1. amorphous SiO₂ surface with 4.1 OH groups per nm², band of the Si-O stretch of OH bonded to Hf and Si (one mode per cell) at the reacting site after the step (O)2HfCl2* + H2O → (O)2HfCl(OH)* + HCl (earlier: HfCl4 binds at O-H and loses Cl as HCl, then the grafted group loses Cl as HCl to another O-H), 1.5 nm² cell: rev-vdW-DF2 (remark: one small patch, and a learned potential made the glass; the product may have lower forms) average length of the stretching bonds 1.692 Å